When bilayer CuC2S2O6F6 is calculated with r2SCAN+rVV10 (remark: this method failed a lab check: normal stiffness), the interfacial normal stiffness is 50.2 GPa/nm.